DFT results

Ni<sub>3</sub>O<sub>4</sub> in Cmmm | Boltzmann equation in r²SCAN+U (remark: without scattering by spins) | ratio of the lattice thermal conductivity in r2SCAN+U at 300 K in the best direction to that in the worst: 2 | lattice thermal conductivity in r2SCAN+U at 300 K in the worst direction: 17.4 W/(m K) | mean lattice thermal conductivity at 300 K by the Boltzmann equation in r2SCAN+U: 23.74 W/(m K)
CsSnBi in C222<sub>1</sub> | DFT-r2SCAN | net magnetic moment: 0.00 μB per atom
CdAlSiAs<sub>3</sub> in Cc | HSEsol | net magnetic moment: 0.00 μB per atom
Be2AgBTe4 in No. 121 | DFT-r2SCAN | net magnetic moment: 0.00 μB per atom
Ga<sub>4</sub>GeSe<sub>4</sub>(110) surface in I-4 | r²SCAN+rVV10 | surface energy: 0.58 J/m²
Ta<sub>3</sub>MoTc<sub>3</sub> in Cmmm | DFT-r2SCAN | phonon-limited resistivity at 300 K along the best direction in r2SCAN: 4.78 μΩ cm | ratio of the highest to the lowest resistivity by direction in r2SCAN: 1.43 | phonon-limited resistivity at 77 K by Ziman's formula: 0.63 μΩ cm | rise of the phonon-limited resistivity with temperature at 300 K in r2SCAN: 0.378 % per K | Drude lifetime of the electrons at 300 K in r2SCAN: 34.7 fs | plasma energy in r2SCAN: 5.14 eV
KAu4Ga6 in I4/mmm | DFT-r2SCAN | bulk modulus: 68 GPa
CoNi in Pm-3m | DFT-r2SCAN | largest atomic moment: 2.02 μB | magnetisation: 1.43 T | size of the spin polarisation at Fermi level: 73 % | lead of parallel spins over the best other order: 56 meV per magnetic atom [measured: Co0.5Ni0.5 (alloy, fcc, Fm-3m): saturation moment per atom = 1.173 μB (298 K); CoNi (Fm-3m): ordered moment = 1.8 μB (for Co, neutron diffraction)]
MgAg<sub>3</sub> in P4/mmm, spin-orbit: if heavy | phonons alone in r²SCAN, at 300 K | phonon-limited resistivity at 300 K in r2SCAN, with any correction for spin-orbit coupling: 3.53 μΩ cm | mean free path of electrons at 300 K in r2SCAN, with any correction for spin-orbit coupling: 26.8 nm
HfAl<sub>4</sub>C<sub>4</sub> in P-3m1 | DFT-r2SCAN | density: 5.30 g/cm³ | energy above competing phases: 15 meV/atom | cohesive energy: 6.11 eV/atom
LiGa<sub>2</sub>AsSe<sub>2</sub> in I-4m2 | r²SCAN+rVV10 | volume: 22.7 Å³ per atom
GaSi2Se in P-3m1 | r²SCAN+rVV10 | volume: 22.4 Å³ per atom
KScSnS<sub>4</sub> in C2/m | HSEsol | theoretical least direct gap: 2.20 eV | density: 3.06 g/cm³
LiPdCrO<sub>4</sub> in Imma, gap: own, wavelength: 589, thickness: 200 | r²SCAN+U with independent particles and r²SCAN+U's gap, at long wavelengths | long-wave refractive index by independent particles: 2.69 | long-wave birefringence by independent particles: 0.203
BaCu<sub>4</sub>Te<sub>2</sub> in Cmmm | DFT-PBEsol | net magnetic moment: 0.00 μB per atom
CsRbGa<sub>2</sub>TaO<sub>5</sub>(AsO<sub>4</sub>) in Pm | Boltzmann equation in the hybrid HSE06 | share of the lattice thermal conductivity that is tunnelling between modes at 300 K by the Boltzmann equation in HSE06: 53.40 % | ratio of the best direction's lattice thermal conductivity to the worst's at 300 K by the Boltzmann equation in HSE06: 1.31 | lattice thermal conductivity in its worst direction at 300 K by the Boltzmann equation in HSE06: 0.75 W/(m K) | mean width of the phonons, as a share of their frequency, at 300 K by the Boltzmann equation in HSE06: 6.83 % | mean lattice thermal conductivity in HSE06 at 300 K: 0.83 W/(m K)